| Formula | System | Method | Remark | log₁₀ of the equilibrium fractional surface coverage of the undissociated molecule at 250 °C, reactions excluded |
|---|---|---|---|---|
| amorphous HfO2 with 6.7 OH per nm² | trichloro(cyclopentadienyl)hafnium adsorbed on a full inhibitor layer of butanethiol (bound by BuSH + OH* → C4H9S* + H2O; 3.3 per nm²), 1.19 nm² cell, gas at 10 Pa | transition-state theory on optB88-vdW//r2SCAN+rVV10 | not checked against measurements; one patch of a glass that a learned potential made; with estimated vibrations | -0.7 |